Simulation summary

| Crystal | Symmetry | Functional | Resistivity ρ at 300 K [μΩ cm] |
|---|---|---|---|
| Y₂BiPo | R3̄m | DFT-PBEsol | 29.7 |